Computed values

Compound & Space group & System & Functional & Remark & Nearest-neighbor Au-P distance (charge state -2) [angstrom] & Au off-site displacement, q = -2 [angstrom] \\
\hline
ordered In₀.₅Al₀.₅P & P4̄m2 & Au-on-Al substitution (Au_Al) & DD-RSH-CAM & this charge state isn't settled & 2.46 & 0.02 \\